First-principles data

Task: estimate the DFT-r2SCAN result for CoNi (space group R-3m).
Answer: formation enthalpy 0.0 eV per atom

Q: What does DFT-r2SCAN give for PtHg (space group P4/mmm)?
A: The formation enthalpy is 0.0 eV per atom.

Q: What does r2SCAN+rVV10 give for Cs2LiYI6 (space group Fm-3m)?
A: The formation enthalpy is -1.7 eV per atom.